DFT results

| Formula | Space group | Case | Functional | Remark | Result |
|---|---|---|---|---|---|
| wurtzite cadmium monosulfide | - | W interstitial defect (W$_\text{i}$) | r²SCAN+rVV10 with HSE06 band edges | a lower state may be missing; an unsure finite-size correction; a charge may not be stable; such peaks were too low in GaN | free-to-bound emission peak (radiative hole capture, initial q = +2) 0.82 eV |
| Mo(110), with half a layer of O in threefold hollows (2×1) | - | N atom (in C6H18HfN3; bonded to 2 C and Hf; one of 2 alike) of reacted Hf(NMe2)4 (split into C6H18HfN3 (on Mo and O) and C2H6N (on Mo)), coverage 0.89 per nm² | RPBE ΔSCF on r²SCAN+rVV10 geometries | not checked against measurements; other products may be lower; the hole is probably overscreened in this small cell | chemical shift of the nitrogen 1s binding energy relative to N with 2 C and one Hf as neighbours in TDMAH vapour, with the surface's pre-adsorption work function added -0.03 eV |
| the gas-phase reaction PH2(NEtMe) → PH2 + NEtMe | - | - | CCSD(T)//PBE0-D3(BJ) | not checked against measurements | enthalpy of bond dissociation at 298 K 273.9 kJ mol⁻¹ |
| bare Ge(100), with buckled dimers (p(2×2)) | - | Cl atom (in Cl3Hf; bonded to Hf, and to Ge of the surface) of the adsorbed product of the step HfCl4 → HfCl3* + Cl*, coverage 0.78 per nm² | r²SCAN+rVV10 | the product may have lower forms | d(Cl–Hf) 2.44 Å; Cl–Ge(surf) bond length 2.53 Å; z − z(top heavy atom of the adsorbate-free surface) 1.5 Å |
| 4H-carborundum | - | Se dopant on a C site (Se$_\text{C}$), at the h site of C, total magnetic moment 0 μ_B for q = +2 and 1 μ_B for q = +1 | DFT (r2SCAN) | - | mass-weighted structural difference ΔQ = (Σ m$_{i}$ ΔR_i²)^½ between charge states +2 and +1 1.42 amu^½ Å; maximum displacement of any atom between the q = +2 and q = +1 geometries 0.20 Å |
| Ti4 cluster on W(110) | - | energetically best arrangement flat on the substrate | r²SCAN+rVV10 | - | shortest intracluster Ti–Ti distance 2.83 Å; distance to the nearest surface W atom 2.58 Å; cluster net charge from Bader analysis 2.70 e; m$_{s}$ of the cluster (Hirshfeld, net) 0.0 Bohr magnetons; cluster–substrate binding energy excluding the relaxation of the detached cluster (positive = bound) 16.00 eV |
| CaCu4In | F-43m | r2SCAN structure | r²SCAN+SOC + Boltzmann transport with a constant mean free path | not checked against measurements | [ρ(B) − ρ(0)]/ρ(0) (orbital, B ⊥ J, mean of three axes, Bλ = 100 T nm) 1.0 %; [ρ(B) − ρ(0)]/ρ(0) (orbital, B ⊥ J, mean of three axes, Bλ = 1000 T nm) 31 %; orbital Δρ$_{∥}$/ρ$_{0}$ averaged over three axes at Bℓ = 100 T·nm 0.57 %; orbital Δρ$_{∥}$/ρ$_{0}$ averaged over three axes at Bℓ = 1000 T·nm 13 % |
| a Si dangling bond (backed by three Si) near the interface of HfO2/nitrided SiO2 on Si(001) | - | 1.1 Å into the Si from interface 1, the upper (001) face of Si against SiO2 | DFT (r2SCAN) | one site in one model; shallow levels aren't counted | energetically favored charge state with E$_{F}$ at the VBM of silicon 1 e; stable charge state at the Si CBM -1 e |